Calculations on CePbRb2S4 (No. 10) with r²SCAN+rVV10 yield a volume of 29.0 Å³/atom.

Calculations on CuAg2Au6 (C2/m) with r²SCAN yield an interband ε2 (0.5 eV) of 73, an interband ε2 (0.75 eV) of 27, an interband ε2 (1 eV) of 10, an interband ε2 (1.25 eV) of 5.0, an interband ε2 (1.5 eV) of 2.9 and an interband ε2 (2 eV) of 3.2.

With r²SCAN, we obtain for AlZn (No. 166) a field gradient Vzz (Zn) of -2.23 ×10²¹ V/m², a field gradient's asymmetry (Zn) of 0.00, a quadrupole coupling size (Zn) of 6.58 MHz, a highest NQR line (Zn) of 1.97 MHz, a field gradient Vzz (Al) of 0.27 ×10²¹ V/m² and a field gradient's asymmetry (Al) of 0.00.

With r²SCAN + SOC, we obtain for Bi2Ge2S5 (No. 164) a valence spin splitting of 0.00 meV, a valence spin splitting coefficient α of 0.00 eV Å, a conduction spin splitting of 0.00 meV and a conduction spin splitting coefficient α of 0.00 eV Å.